Within DFT (r2SCAN), an O vacancy with added H and F near the interface of amorphous SiO₂ on amorphous InGaZnO₄ (1.3 Å into the amorphous InGaZnO4 from interface 1) (remark: one site in one model; this method missed its lab check) is found to have an O–H bond length in charge state +2 of 1.024 Å, an oxygen–hydrogen harmonic stretching wavenumber, charge state +2 of 2580 cm-1 and a harmonic O–²H stretching frequency, charge state +2 of 1878 cm-1.
Within DFT (r2SCAN), V_O + 2 H near the a-HfO₂/a-InGa₃Zn₂O₈ interface (1.4 Å into the amorphous InGa3Zn2O8 from interface 1) (remark: one site in one model; the passivant doesn't stay bonded at the defect; this method missed its lab check) is found to have an O–H bond length in charge state +4 of 1.008 Å, an oxygen–hydrogen harmonic stretching wavenumber, charge state +4 of 2867 cm-1, an anharmonic O-H stretch LVM frequency, charge state +4 of 2347 cm-1, a harmonic O–²H stretching frequency, charge state +4 of 2087 cm-1 and an anharmonic ν(O-D), q = +4 of 1827 cm-1.
Within DFT (r2SCAN), an O vacancy with added H and F near the interface of amorphous Al2O3 on amorphous InGaZnO4 (0.4 Å into the amorphous Al2O3 from interface 2) (remark: one site in one model; this method missed its lab check) is found to have an O–H bond length in charge state +2 of 0.969 Å, an oxygen–hydrogen harmonic stretching wavenumber, charge state +2 of 3701 cm-1, an anharmonic O-H stretch LVM frequency, charge state +2 of 3519 cm-1, a harmonic O–²H stretching frequency, charge state +2 of 2694 cm-1 and an anharmonic ν(O-D), q = +2 of 2597 cm-1.
Within DFT (r2SCAN), a Si dangling bond (backed by two Si and one O) with added OH near the interface of HfO2 on Si(001) (0.6 Å into the Si from interface 2, the lower (001) face of Si against HfO2) (remark: one site in one model; this method missed its lab check) is found to have an O–H bond length in charge state 0 of 0.982 Å, an oxygen–hydrogen harmonic stretching wavenumber, charge state 0 of 3367 cm-1, an anharmonic O-H stretch LVM frequency, charge state 0 of 3065 cm-1, a harmonic O–²H stretching frequency, charge state 0 of 2451 cm-1 and an anharmonic ν(O-D), q = 0 of 2293 cm-1.